Calculated properties

amorphous Ga-Zn-O with Ga:Zn = 1:2, O atom (neighbours Ga at 1.84 Å (which has 3 O), Zn at 1.88 Å (4 O), Zn at 1.88 Å (4 O); 3.22 Å from the defect) at an O vacancy holding one H (charge 0; as H on metal; the missing O was bonded to 3 Ga; nearest metals Ga at 1.7 Å, Ga at 1.9 Å, Ga at 2.1 Å, Zn at 2.6 Å and Zn at 3.4 Å)
functional: LAK on r2SCAN geometries
remark: a learned potential made the glass; it may ionize in a larger cell; this form is never the stable one in HSE06
net s spin on the atom (in its PAW sphere): 0.006 electrons
net p spin on the atom (in its PAW sphere): 0.058 electrons

amorphous In-Zn-O with In:Zn = 1:1, Zn atom (neighbours O at 1.97, 2.02 and 2.03 Å; nearest metal Zn at 2.79 Å; 1.73 Å from the defect) with the most spin in its sphere at an O vacancy (charge +1; the missing O was bonded to 1 In and 2 Zn; nearest metals Zn at 1.7 Å, Zn at 2.0 Å, In at 2.4 Å, In at 3.4 Å and Zn at 3.6 Å)
functional: HSE06 on r2SCAN geometries
remark: a learned potential made the glass; the structure isn't a minimum in HSE06; it may ionize in a larger cell; this form is never the stable one in HSE06
net s spin on the atom (in its PAW sphere): 0.090 electrons
net p spin on the atom (in its PAW sphere): 0.064 electrons
net d spin on the atom (in its PAW sphere): -0.003 electrons